Computed values

Compound; Case; Theory; Remark; r(Mo···Br) of the scissile bond in the transition structure [Å]; net QTAIM charge on the adsorbate in the transition state [e]; ZPE correction to the forward barrier [eV]
the reaction MoBr4* → MoBr3* + Br* on Si-terminated tetragonal MoSi2(112) precovered with 8.1 Cl per nm²; 1.24 nm² cell; rev-vdW-DF2; "the layer has a lower arrangement that the search missed; the saddle has no imaginary mode on a rigid slab; the surface itself rearranges; the layer rearranges into a higher form than its reference, and a lower one may exist; may include a further rebuilding of the surface"; 3.47; -0.58; 0.01